non-crystalline In-Ga oxide of metal composition In:Ga = 1:5, O atom (bonded to 1 In and 2 Ga at 1.88 to 2.06 Å), non-defective cell, melt-quench realization 7 by r2SCAN with semicore states (remark: such values missed their lab check; a learned potential made the glass) → quadrupole coupling C_Q of ¹⁷O 6.39 MHz
polar Pca2₁ phase of Hf0.5Zr0.5O2 with 6.25 cat.% Ge and 6.25 cat.% Ce, no applied stress, one SQS realization with cell contents Hf14Zr14Ge2Ce2O64 by r2SCAN+rVV10 (remark: not checked against measurements) → lattice constant a 5.289 Å, lattice constant b 5.054 Å, lattice constant c 5.074 Å
monoclinic hafnia (P21/c, monoclinic), pair made of an oxygen vacancy and a scandium dopant on a hafnium site, O site with 4 Hf ligands, mean bond length 2.20 Å, net spin moment 0 μB when the charge is -1 and 1 μB when it is -2 by r²SCAN (remark: the pair isn't bound at some charges; one charge would lose its carrier to a band; the host also self-traps holes; such energies were too low in their lab check) → vertical emission energy if radiative (hole capture at charge -2) 4.02 eV
rhombohedral LAO, hafnium dopant on an aluminum site, lowest-energy configuration for each charge state by HSE (remark: rough, as the host's stress is far from linear; not checked against measurements) → relaxation volume (charge +1, Fermi level at the valence band top) 16.1 Å³, relaxation volume (charge +1, Fermi level at the conduction band bottom) 14.6 Å³, slope of the formation energy with tensile biaxial strain in the (001) plane (charge +1, Fermi level at the valence band top) -331 meV/%, slope of the formation energy with tensile strain under uniaxial stress along [100] (charge +1, Fermi level at the valence band top) -73 meV/%
reaction Rh(C2H4)2(Cp)* → Rh(C2H4)2* + (Cp)* on Rh(111) precovered with 1.3 (Cp) per nm², periodic surface cell of 1.57 square nanometres by harmonic transition-state theory on optB88-vdW//rev-vdW-DF2 (remark: the same calculation in rev-vdW-DF2 missed its lab check on clean surfaces' barriers; the path may rise further; any barrier to entering the layer is left out; only an estimate, as no saddle converged; may be too fast, as any rise to the separated fragments isn't counted) → log10 of the reaction probability per collision from the gas (300 °C, if the layer doesn't block it) 0.0
low-cristobalite SiO2(101) (single-silanol coverage: 4.9 nm⁻²), band of the bend of OH bonded to Si (mixed with the Si-O stretch of OH bonded to Si; 2 modes per cell) at the reacting site before the step O-HfBr3* + NH3 → O-HfBr2(NH2)* + HBr (earlier: HfBr4 binds at O-H and loses Br as HBr), slab model with a cell area of 1.6 nm² by r2SCAN+rVV10 (remark: such values missed their lab check in r2SCAN+rVV10) → harmonic wavenumber of the band's lowest mode 879 cm-1, harmonic wavenumber of the band's highest mode 896 cm-1, harmonic wavenumber (as seen by a field normal to the surface) 886 cm-1, harmonic wavenumber (as seen by a field parallel to the surface) 895 cm-1
pseudomorphic Al0.25Ga0.75N/GaN(0001), Ga atom (bonded to 3 N at 1.94 Å; 2.0 Å from the defect's centre; 6.1 Å into the Al0.25Ga0.75N from the interface at the N face (000-1) of GaN) at an N vacancy (charge +1; 6.1 Å into the Al0.25Ga0.75N from the interface at the Ga face (0001) of GaN) in a stack by HSE06 ΔSCF (remark: atoms' shifts narrowly missed their lab check; one small model of the interface; the alloy is an ordered stand-in; includes this model's interface dipole) → core-level Ga 2p binding-energy shift (relative to the mean line inside the GaN without the defect) 0.67 eV
amorphous multicomponent oxide with In, Ga and Zn cations in a mole ratio of 1:1:2, Zn atom (bonded to 4 O; 3.52 Å from the defect) at an O vacancy (charge 0; the missing O was bonded to 1 In, 1 Ga and 2 Zn; nearest metals Zn at 1.8 Å, In at 1.9 Å, Zn at 1.9 Å, Ga at 2.5 Å and Zn at 3.4 Å) by HSE06 on r2SCAN geometries (remark: such values missed their lab check; a learned potential made the glass; the sign means little, as η is near 1) → quadrupole coupling C_Q of ⁶⁷Zn -12.8 MHz